h-BN (P63/mmc), O on N's site, net spin 0 μB at charge +1 and 1 μB at charge 0 by DD-r2SCAN (remark: such values missed their lab check) → vertical PL energy, conduction band electron captured by the defect at q = +1 0.58 eV, vertical electron photoionization energy of the defect in charge state 0 3.07 eV, vertical optical emission energy, defect to valence band, charge 0 before capture 3.67 eV, vertical excitation energy from the VBM to the defect level, initial charge state +1 6.16 eV
rutile GeO2 (P42/mnm), Cd on Ge's site, net spin 1 μB at charge -1 and 0 μB at charge -2 by HSE06 (remark: such energies were too low in their lab check) → vertical PL energy, conduction band electron captured by the defect at q = -1 1.56 eV, vertical electron photoionization energy of the defect in charge state -2 3.07 eV, vertical optical emission energy, defect to valence band, charge -2 before capture 0.70 eV, vertical excitation energy from the VBM to the defect level, initial charge state -1 2.21 eV